First-principles data

1. Cs3TeO4F (#215), biaxially strained by +3% in the (111) plane: r2SCAN meta-GGA lowest q = 0 optical phonon frequency ν_opt (minus sign if imaginary) 30.39 cm-1, direction-averaged optical dielectric constant 2.407, direction-averaged n(0) 1.552, double refraction (ne − no) 0.002